MgSn3 (P4/mmm) by PET-OMat-S (machine-learned potential) → highest zone-center phonon frequency of the computed cell 131.3 cm^-1
CsRbHgTe (P4_222) by PET-OMAD-S (machine-learned potential) → highest zone-center phonon frequency of the computed cell 95.21 cm^-1, energy relative to the F-43m ordering -3.200 meV per atom
LaIrH6 (R-3m) by BLYP → highest zone-center phonon frequency of the computed cell 2069 cm^-1
Cu4Se (P-42_1c) by SevenNet-0 (machine-learned potential) → highest zone-center phonon frequency of the computed cell 245.1 cm^-1
BaAgPO4 (P-42c) by SevenNet-0 (machine-learned potential) → highest zone-center phonon frequency of the computed cell 973.5 cm^-1, energy relative to the I-4 ordering 46.66 meV per atom
CdGeN2 (R-3m) by PET-OMat-S (machine-learned potential) → highest zone-center phonon frequency of the computed cell 926.2 cm^-1
RuPd3Ir2Si3 (Ima2) by PET-OMat-S (machine-learned potential) → highest zone-center phonon frequency of the computed cell 400.0 cm^-1, energy relative to the Amm2 ordering 2.078 meV per atom
BeTl2GeTe4 (I-42m), I-42m order with 33% unlike pairs by PET-MAD-S 1.6 (machine-learned potential) → highest zone-center phonon frequency of the computed cell 391.6 cm^-1, energy relative to the I-42m ordering with 100% unlike pairs 41.84 meV per atom